DFT results

| compound | case | theory | remark | conduction valley offset ΔE_Γ from the band edge (undoped host) [eV] | change with doping in the energy of the zone-centre valley relative to the conduction band edge [eV] | separation above the conduction band edge of the valley at 0.94 of the way from Γ to M, undoped host [eV] | change in the conduction valley energy at 0.94 of the Γ→M path relative to the band edge due to doping [eV] |
|---|---|---|---|---|---|---|---|
| GaAlAs2 (P-4m2) with a substitutional Si concentration of 6.8×10²⁰/cm³ (6.25% of Al lattice sites) | long-range-ordered alloy, regularly spaced neutral dopants, constrained to the pristine r2SCAN cell, no SO coupling | HSE06 on r2SCAN geometries | not checked against measurements | 0.051 | -0.042 | 0.254 | 0.012 |